First-principles data

When hexagonal Sr6RhGa2 (P-62m, no. 189) is calculated with PET-OMAD-S (machine-learned potential), the shear modulus (Hill average) is 11.49 GPa, the Young's modulus (Hill average) is 29.86 GPa, the elastic constant C11 is 34.27 GPa, the elastic constant C12 is 17.29 GPa, the elastic constant C13 is 20.86 GPa and the elastic constant C33 is 38.29 GPa.

When tetragonal RuRh2NiAl4 (P4mm, no. 99) is calculated with SevenNet-0 (machine-learned potential), the shear modulus (Hill average) is 46.78 GPa, the Young's modulus (Hill average) is 129.3 GPa, the elastic constant C11 is 244.6 GPa, the elastic constant C12 is 176.6 GPa, the elastic constant C13 is 156.0 GPa and the elastic constant C33 is 201.5 GPa.

We ran MACE-MPA-0+D3(BJ) (machine-learned potential) on trigonal TlCdSbBr6 (P312, no. 149) and found that its shear modulus (Hill average) is 4.89 GPa, its Young's modulus (Hill average) is 13.72 GPa, its elastic constant C11 is 40.10 GPa, its elastic constant C12 is 28.79 GPa, its elastic constant C13 is 20.96 GPa and its elastic constant C33 is 19.78 GPa.

When tetragonal YHfNi (P4/nmm, no. 129) is calculated with MACE-MPA-0 (machine-learned potential), the shear modulus (Hill average) is 30.01 GPa, the Young's modulus (Hill average) is 79.89 GPa, the elastic constant C11 is 119.1 GPa, the elastic constant C12 is 64.92 GPa, the elastic constant C13 is 52.40 GPa and the elastic constant C33 is 131.4 GPa.

We ran PET-OMAD-S+D3(BJ) (machine-learned potential) on triclinic Ba2Ga2Al2Se5S3 (P1, no. 1) and found that its shear modulus (Hill average) is 17.93 GPa, its Young's modulus (Hill average) is 45.83 GPa, its highest zone-centre vibration of the computed cell is 443.1 cm⁻¹, its energy of mixing from BaGaAlS4 and BaGaAlSe4 in the P4/nbm structure is 4.869 meV/atom, its Poisson's ratio (Hill average) is 0.278 and its longitudinal speed of sound in a polycrystal is 3.619 km/s.

When tetragonal SrMnRhGe2 (I-4m2, no. 119) is calculated with SevenNet-l3i5 (machine-learned potential), the shear modulus (Hill average) is 28.56 GPa, the Young's modulus (Hill average) is 72.86 GPa, the elastic constant C11 is 105.2 GPa, the elastic constant C12 is 29.44 GPa, the elastic constant C13 is 42.82 GPa and the elastic constant C33 is 59.49 GPa.

When tetragonal Rb2NiBr4Cl2 (I4/mmm, no. 139) is calculated with MACE-MPA-0 (machine-learned potential), the shear modulus (Hill average) is 4.58 GPa, the Young's modulus (Hill average) is 12.09 GPa, the elastic constant C11 is 15.14 GPa, the elastic constant C12 is 8.54 GPa, the elastic constant C13 is 8.69 GPa and the elastic constant C33 is 19.68 GPa.

When Pd20Zn3Cd (I4/mmm) is calculated with MACE-MPA-0 (machine-learned potential), the shear modulus (Hill average) is 48.29 GPa, the Young's modulus (Hill average) is 130.3 GPa, the highest zone-centre vibration of the computed cell is 215.7 cm⁻¹, the energy of mixing from Pd5Zn and Pd5Cd in the P4/mmm structure is 10.99 meV/atom, the Poisson's ratio (Hill average) is 0.349 and the longitudinal speed of sound in a polycrystal is 4.364 km/s.

When monoclinic Li2Hf3ZrN6 (Cm, no. 8) is calculated with PET-OMat-S (machine-learned potential), the shear modulus (Hill average) is 72.67 GPa, the Young's modulus (Hill average) is 183.7 GPa, the highest zone-centre vibration of the computed cell is 678.0 cm⁻¹, the energy of mixing from LiHf2N3 and LiZr2N3 in the P-3m1 structure is 1.000 meV/atom, the Poisson's ratio (Hill average) is 0.264 and the longitudinal speed of sound in a polycrystal is 5.143 km/s.

Experiment gives NbNi (amorphous) a Young's modulus of 129.4 GPa. We ran MACE-MPA-0 (machine-learned potential) on NbNi (P4/nmm) and found that its shear modulus (Hill average) is 46.36 GPa, its Young's modulus (Hill average) is 125.9 GPa, its elastic constant C11 is 166.7 GPa, its elastic constant C12 is 136.9 GPa, its elastic constant C13 is 121.2 GPa and its elastic constant C33 is 249.5 GPa.

We ran DFT (PBEsol) on orthorhombic MgVO3 (Cmcm, no. 63) and found that its shear modulus (Hill average) is 34.66 GPa, its Young's modulus (Hill average) is 94.67 GPa, its largest spin moment on one atom is 0.992 μB, its Poisson's ratio (Hill average) is 0.366, its longitudinal speed of sound in a polycrystal is 7.445 km/s and its transverse speed of sound in a polycrystal is 3.426 km/s.

When Ca3Ag2Zn (Cmmm) is calculated with PET-OMat-S (machine-learned potential), the shear modulus (Hill average) is 16.93 GPa, the Young's modulus (Hill average) is 43.56 GPa, the Poisson's ratio (Hill average) is 0.286, the longitudinal speed of sound in a polycrystal is 3.612 km/s, the transverse speed of sound in a polycrystal is 1.977 km/s and the elastic Debye temperature is 222.6 K.

We ran r2SCAN+D3(BJ) on triclinic CuAsO2 (P-1, no. 2) and found that its shear modulus (Hill average) is 19.77 GPa, its Young's modulus (Hill average) is 51.05 GPa and its Poisson's ratio (Hill average) is 0.291.

We ran PET-OMat-S (machine-learned potential) on hexagonal BaPd2Ge (P63/mmc, no. 194) and found that its shear modulus (Hill average) is 16.08 GPa, its Young's modulus (Hill average) is 43.96 GPa, its elastic constant C11 is 101.8 GPa, its elastic constant C12 is 63.55 GPa, its elastic constant C13 is 28.29 GPa and its elastic constant C33 is 73.36 GPa.

When monoclinic W2AlGaSe8 (Cm, no. 8) is calculated with r2SCAN meta-GGA, the shear modulus (Hill average) is 33.29 GPa, the Young's modulus (Hill average) is 83.45 GPa, the energy of mixing from WAlSe4 and WGaSe4 in the C2/m structure is 0.373 meV/atom, the Poisson's ratio (Hill average) is 0.254, the longitudinal speed of sound in a polycrystal is 3.814 km/s and the transverse speed of sound in a polycrystal is 2.191 km/s.

We ran PET-OMat-S (machine-learned potential) on rhombohedral Ga4BAs4Sb (R3m, no. 160) and found that its shear modulus (Hill average) is 34.49 GPa, its Young's modulus (Hill average) is 86.99 GPa, its elastic constant C11 is 103.6 GPa, its elastic constant C12 is 37.02 GPa, its elastic constant C13 is 34.24 GPa and its elastic constant C33 is 130.4 GPa.

As measured, CaMoO4 (I41/a) has a shear modulus of 39.9 GPa (powellite, single crystal, 298 K, isotropic average), a Young's modulus of 103 GPa, a C11 of 144 GPa (single crystal, 293 K), a C12 of 64.8 GPa (single crystal, 293 K), a C13 of 48.43 GPa (single crystal) and a C33 of 128.2 GPa (tetragonal, single crystal, 298 K). We ran DFT (PBEsol) on scheelite-type CaMoO4 and found that its shear modulus (Hill average) is 37.63 GPa, its Young's modulus (Hill average) is 97.95 GPa, its elastic constant C11 is 144.8 GPa, its elastic constant C12 is 64.10 GPa, its elastic constant C13 is 49.75 GPa and its elastic constant C33 is 127.2 GPa.

We ran SevenNet-0 (machine-learned potential) on NaCrSe2 (R3m) and found that its shear modulus (Hill average) is 21.52 GPa, its Young's modulus (Hill average) is 56.05 GPa, its elastic constant C11 is 84.51 GPa, its elastic constant C12 is 35.75 GPa, its elastic constant C13 is 26.85 GPa and its elastic constant C33 is 78.46 GPa.

When Mg2LaInSi (I4mm) is calculated with PET-OMAD-S (machine-learned potential), the shear modulus (Hill average) is 27.42 GPa, the Young's modulus (Hill average) is 70.74 GPa, the elastic constant C11 is 80.61 GPa, the elastic constant C12 is 47.10 GPa, the elastic constant C13 is 41.31 GPa and the elastic constant C33 is 84.71 GPa.

We ran DFT (PBEsol) on monoclinic YS2 (P21/c, no. 14) and found that its shear modulus (Hill average) is 52.14 GPa, its Young's modulus (Hill average) is 131.2 GPa, its Poisson's ratio (Hill average) is 0.258, its longitudinal speed of sound in a polycrystal is 6.035 km/s, its transverse speed of sound in a polycrystal is 3.448 km/s and its elastic Debye temperature is 425.1 K.

We ran PET-OMat-S (machine-learned potential) on CoPtNi2Al2 (P4mm) and found that its shear modulus (Hill average) is 52.11 GPa, its Young's modulus (Hill average) is 142.0 GPa, its elastic constant C11 is 213.1 GPa, its elastic constant C12 is 134.3 GPa, its elastic constant C13 is 167.5 GPa and its elastic constant C33 is 180.3 GPa.

When orthorhombic VMoNi14 (Imm2, no. 44) is calculated with SevenNet-l3i5 (machine-learned potential), the shear modulus (Hill average) is 67.41 GPa, the Young's modulus (Hill average) is 183.5 GPa, the highest zone-centre vibration of the computed cell is 294.2 cm⁻¹, the energy of mixing from VNi7 and MoNi7 in the P-6m2 structure is 0.952 meV/atom, the Poisson's ratio (Hill average) is 0.361 and the longitudinal speed of sound in a polycrystal is 5.839 km/s.

When monoclinic AgHg2GaS2Se2 (Cm, no. 8) is calculated with r2SCAN meta-GGA, the shear modulus (Hill average) is 14.50 GPa, the Young's modulus (Hill average) is 39.38 GPa, the Poisson's ratio (Hill average) is 0.358, the longitudinal speed of sound in a polycrystal is 3.169 km/s, the transverse speed of sound in a polycrystal is 1.490 km/s and the elastic Debye temperature is 169.8 K.

We ran SevenNet-0 (machine-learned potential) on InGaNb2O8 (P2) and found that its shear modulus (Hill average) is 53.74 GPa, its Young's modulus (Hill average) is 145.3 GPa, its highest zone-centre vibration of the computed cell is 767.6 cm⁻¹, its energy of mixing from InNbO4 and GaNbO4 in the P2/c structure is 13.68 meV/atom, its Poisson's ratio (Hill average) is 0.352 and its longitudinal speed of sound in a polycrystal is 6.361 km/s.